## a free-standing (110) film of 6 cation layers cut from tetragonal (P42/nmc) Hf0.5Zr0.5O2, indexed on a 3.6 × 3.6 × 5.2 Å cell, Hf and Zr in alternate planes, with 3 H2O taken up on each face per 26 Å² cell
PBEsol on r²SCAN+rVV10 geometries results
remark: not checked against measurements; some molecules are loosely bound and turn easily; sensitive to the arrangement of H
magnitude of the difference between its faces' vacuum levels: 0.31 eV

## a free-standing (001) film of 6 cation layers cut from monoclinic (P21/c) ZrO2, with 4 H2O taken up on each face per 27 Å² cell
r²SCAN+rVV10 results
remark: not checked against measurements; some molecules are loosely bound and turn easily; sensitive to the arrangement of H
magnitude of the difference between its faces' vacuum levels: 0.01 eV
change in ionisation energy from the bare film (from the bulk band edge, mean of both faces): -0.79 eV

## a free-standing (010) film of 6 cation layers cut from polar orthorhombic (Pca21) HfO2, polar axis c, with 2 NH3 taken up on each face per 26 Å² cell
LDA on r²SCAN+rVV10 geometries results
remark: not checked against measurements; sensitive to the arrangement of H
magnitude of the difference between its faces' vacuum levels: 0.01 eV

## anatase TiO2 (100) (bulk I41/amd, free-standing slab, 8 cation layers), 2×1 slab, coverage of 7 HF per 72 Å² on each face
PBEsol on r²SCAN+rVV10 geometries results
remark: not checked against measurements; some molecules are loosely bound and turn easily; sensitive to the arrangement of H
magnitude of the difference between its faces' vacuum levels: 0.00 eV